Simulation summary

crystal & symmetry & case & method & remark & result \\
\hline
triclinic Hg$_{2}$Zn$_{5}$Se$_{2}$Te$_{5}$ & P1 & neutral V$_{\mathrm{Hg}}$ (next to 1 Se and 3 Te), 28-site supercell & LDA & - & computed largest E$_{g}$ near the Fermi energy 0.414 eV; computed E$_{LUMO}$ − E$_{HOMO}$ 0.000 eV \\
(010)-oriented triclinic PdSeI$_{2}$ surface & P$\bar{1}$ & 6.3 Å thick film & HSE & - & workfunction 5.77 eV \\
monoclinic Tl$_{4}$ZrSe$_{4}$ & C2/m & 2D slab, 1 monolayer & HSE & - & computed lowest direct bandgap 1.986 eV \\
tetragonal Ca$_{2}$CuN$_{2}$ & I4/mmm & - & r2SCAN+SOC & - & D(E) averaged from about 0.4 eV below to about 0.4 eV above E$_{F}$ 0.602 states/eV per atom \\
rhombohedral GaAlSe$_{3}$ & R3c & - & SevenNet-0 (machine-learned potential) & - & formation energy -0.55 eV per atom \\
trigonal Ta$_{10}$Ga$_{6}$N & P$\bar{3}$1m & Ge$_{\mathrm{Ga}}$, on 1 of 12 sublattice sites & PET-OMAD-S (machine-learned potential) & - & substitutional energy -0.30 eV \\
AgCuF6 & R-3 & - & SevenNet-0 (machine-learned potential) & without LO-TO splitting & highest Γ-point phonon frequency 398 1/cm \\
(11$\bar{2}$0)-oriented rhombohedral Ga$_{4}$AlAs$_{4}$Sb surface & R3m & 8.1 Å thick film & optPBE-vdW & - & electron affinity χ 4.12 eV \\